Computed values

[WC] cubic KCaZrTaO6 (F-43m) (remark: doubtful): hole mass (harmonic mean over directions) = 1.396 m_e
[PBEsol] monoclinic MgPdTe4 (P21/c), -0.5% (010) biaxial strain: volume = 26 Å³ per atom